Calculated properties

Crystal & Symmetry & Theory & Result \\
\hline
Rh1 Ru1 Sc1 Zr1 & P4mm & r2SCAN & mean Bader charge (Sc) 1.56 e; mean Bader charge (Zr) 1.59 e; mean Bader charge (Ru) -1.60 e; mean Bader charge (Rh) -1.54 e \\
Al1 La1 Mo1 O6 & P312 & r2SCAN & mean Bader charge (La) 2.31 e; mean Bader charge (Al) 2.59 e; mean Bader charge (Mo) 2.90 e; mean Bader charge (O) -1.30 e \\
Sb1 Sn1 Y2 & Cmcm & r²SCAN+rVV10 & mean Bader charge (Y) 1.63 e; mean Bader charge (Sn) -1.46 e; mean Bader charge (Sb) -1.81 e \\
Cr3 Mn1 & P4/mmm & r2SCAN & mean Bader charge (Cr) 0.04 e; mean Bader charge (Mn) -0.11 e \\
Hf1 Ru4 Y3 & R-3m & r2SCAN & mean Bader charge (Y) 1.51 e; mean Bader charge (Hf) 1.48 e; mean Bader charge (Ru) -1.50 e \\
Fe1 P1 Zr1 & P-62m & r2SCAN & mean Bader charge (Zr) 1.56 e; mean Bader charge (Fe) 0.01 e; mean Bader charge (P) -1.57 e \\
Ca5Cu2Ga & I4/mcm & r2SCAN & mean Bader charge (Ca) 1.25 e; mean Bader charge (Cu) -1.70 e; mean Bader charge (Ga) -2.85 e \\
Au2 Ca1 Zn1 & R-3m & r2SCAN & mean Bader charge (Ca) 1.46 e; mean Bader charge (Au) -0.93 e; mean Bader charge (Zn) 0.41 e \\